Computed values

Q: What does LDA (VWN) give for PtPd5 (space group C2/m)?
A: The density of states within about 0.2 eV of the Fermi level is 2.121 states/eV per atom.

Task: estimate the AM05 result for AlB2-type chromium diboride (-1% biaxial strain in the (0001) plane).
Answer: magnetic moment 0.01 μB per atom

Task: estimate the DFT-r2SCAN result for Y4BiSb3 (space group Cmmm) (at 4 GPa).
Answer: volume 28.7 Å³ per atom

Q: What does DFT-r2SCAN give for trigonal Cs₂MoI₃Br₃ (space group P3̄m1) (+1% biaxial strain in the (0001) plane)?
A: The calculated band gap is 0.00 eV.

Task: estimate the TPSS result for W2FeB2 (space group P4/mbm) (+0.5% uniaxial strain along [001]).
Answer: density of states within about 0.2 eV of the Fermi level 0.448 states/eV per atom, spin polarisation near the Fermi level -34.86 %, largest spin moment on one atom 1.609 μB, energy relative to the unstrained cell 0.299 meV/atom and uniaxial stress, positive in tension 1.786 GPa

Q: What does PBEsol+D3(BJ) give for monoclinic benzene (C₆H₆) (+3% biaxial strain in the (001) plane, other dimensions held)?
A: The electron effective mass is 1.67 electron masses.

Task: estimate the DFT-r2SCAN result for orthorhombic HfWTi₂Si₄ (space group Pmm2).
Answer: density of states within about 0.2 eV of the Fermi level 0.436 states/eV per atom, shear modulus (Hill average) 74.35 GPa, Young's modulus (Hill average) 192.2 GPa, Poisson's ratio (Hill average) 0.293, longitudinal speed of sound in a polycrystal 5.754 km/s and transverse speed of sound in a polycrystal 3.114 km/s

Task: estimate the DFT-PBEsol result for Ni2AuCuSn4 (space group P312).
Answer: formation energy -0.23 eV per atom

Task: estimate the DFT-HSE06 result for orthorhombic Ag₃SnTe₄ (space group Pmn2₁).
Answer: calculated band gap 0.00 eV

Q: What does DFT-HSE06 give for La3Ag2NiGa2Sn (space group Imm2) (remark: doubtful: it includes the strain energy of another functional's geometry)?
A: The formation energy is -0.54 eV per atom.

Q: What does DFT-r2SCAN give for rhombohedral CsICl₆ (space group R3̄)?
A: The formation energy is -0.81 eV per atom.

Task: estimate the DFT-PBEsol result for TiMoPtSi3 (space group Amm2).
Answer: formation energy -0.48 eV per atom

Task: estimate the DFT (LDA) result for monoclinic C₄Br₆ (space group C2/m) (remark: without LO-TO splitting).
Answer: highest zone-center phonon 2258 cm⁻¹

Task: estimate the DFT-PBEsol result for rhombohedral AgNCO (space group R3m).
Answer: volume 14.8 Å³ per atom

Task: estimate the r2SCAN+D4 result for orthorhombic Mg₂Hg₃SeSTe₃ (space group C222₁).
Answer: hole mass (harmonic mean over directions) 0.428 m_e

Task: estimate the BEEF-vdW result for tetragonal Ba₆Bi₃Se₂ (space group I4/mmm).
Answer: formation energy -1.20 eV per atom

Task: estimate the HSE06+D3 result for triclinic C₇H₆FN₃O₄S₂ (space group P1) (+2.4% biaxial strain in the (001) plane, other dimensions held).
Answer: calculated smallest direct gap 4.764 eV

Task: estimate the optPBE-vdW result for orthorhombic Ge₂Si₃C₇ (space group Amm2) (at 3 GPa).
Answer: calculated band gap 0.00 eV

Task: estimate the HSE03 result for tetragonal Fe₂MnPdNi₄ (space group P4/mmm).
Answer: density of states within about 0.2 eV of the Fermi level 0.449 states/eV per atom, spin polarisation near the Fermi level -49.80 % and largest spin moment on one atom 3.746 μB

Task: estimate the SCAN+rVV10 result for rhombohedral NaBe₄P₃ (space group R3̄m).
Answer: hole mass (harmonic mean over directions) 0.431 m_e

Task: estimate the DFT-r2SCAN result for Ge2SnS2Te (space group I4/mmm).
Answer: volume 24.8 Å³ per atom

Task: estimate the HSE06+D3 result for triclinic C₇H₇IN₂O (space group P1̄) (at 2 GPa).
Answer: lattice constant a 5.482 Å, lattice constant b 7.300 Å, lattice constant c 9.351 Å, density 2.367 g/cm³, mean distance to the nearest neighbour 1.171 Å and mean distance from the O site to its first shell of neighbours 1.255 Å

Q: What does optB88-vdW give for tetragonal NaCa₂GaO₄ (space group I4̄2m)?
A: The calculated band gap is 3.00 eV.

Task: estimate the rVV10 result for C5H12Te4 (space group I-4) (remark: without LO-TO splitting).
Answer: highest zone-center phonon 3028 cm⁻¹

Task: estimate the DFT-PBEsol result for tetragonal NbPt₅Pd₂ (space group I4/mmm).
Answer: formation energy -0.40 eV per atom

Task: estimate the rev-vdW-DF2 result for tetragonal YLu₂Au₃ (space group P4/mmm) (remark: doubtful).
Answer: extinction coefficient at 589 nm 2.374

Task: estimate the DFT-HSE06 result for orthorhombic LiSb₃O₄Br₂ (space group Amm2) (-1% biaxial strain in the (100) plane).
Answer: volume 17.3 Å³ per atom

Task: estimate the DFT (LDA) result for monoclinic TaSe₂ (tantalum(IV) selenide) (space group P2₁/c).
Answer: density of states within about 0.4 eV of the Fermi level 0.492 states/eV per atom

Task: estimate the PET-OMat-S (machine-learned potential) result for tetragonal ScNbMnFe (space group P4₂/mmc).
Answer: lowest optical phonon at the zone centre (negative if imaginary) 117.7 cm⁻¹

Q: What does MACE-MPA-0 (machine-learned potential) give for Rh2CuAl (space group P2/m)?
A: The lowest optical phonon at the zone centre (negative if imaginary) is 72.46 cm⁻¹.

Q: What does SevenNet-0 (machine-learned potential) give for Zr6CuBi2 (space group P-62m)?
A: The formation energy is -0.28 eV per atom.

Task: estimate the PBEsol+SOC result for orthorhombic NiAg (space group Pmma).
Answer: magnetic moment 0.12 μB per atom